DFT results

1. GaSc₂N₃ (space group C2/m): PBE lattice parameter along the a axis 16.18 Å, unit cell dimension b 3.142 Å, lattice parameter c 5.457 Å, volumetric mass density 5.076 g/cm3, mean nearest-neighbour distance 2.189 Å, conventional unit cell angle β 108.0 deg
2. ordered ZnS₀.₅Se₀.₅ (space group R3m): r2SCAN lattice parameter along the a axis 3.905 Å, lattice parameter c 38.40 Å, volumetric mass density 4.751 g/cm3, mean nearest-neighbour distance 2.364 Å